First-principles data

Li2AgBiBr6 (C2) | r²SCAN+rVV10 | Ag 4d PDOS per atom integrated over occupied states: 9.9 | mean energy of the filled silver 4d states measured from the valence band edge: -2.05 eV | Bi 6s PDOS per atom integrated over occupied states: 2.0 | mean energy of the filled bismuth 6s states measured from the valence band edge: -9.73 eV | Bi 6p PDOS per atom integrated over occupied states: 2.0 | Br 4p PDOS per atom integrated over occupied states: 5.5
Gd2H2BrCl3 (P3m1) | r²SCAN+rVV10 | electron effective mass for density of states calculations: 18 m_0 | effective density of states in the conduction band at 300 K: 1.9e+21 cm⁻³ | E(next same-spin CB) − E(lowest CB): 0.00 eV | effective mass of a hole (m*h): 2.9 m_0 | mh* (DOS): 4.1 m_0 | effective valence band density of states (300 K): 2.1e+20 cm⁻³
Cs2KAlSb2 (Ibam) | r²SCAN+rVV10 | electron effective mass along c: 0.30 m_0 | effective electron mass in the a direction: 0.68 m_0 | effective electron mass in the b direction: 0.68 m_0
C14H16 (P-1) | r²SCAN+rVV10 | formation energy relative to the convex hull: 224 meV atom⁻¹ | E_coh: 4.79 eV atom⁻¹ | density ρ: 1.26 g/cc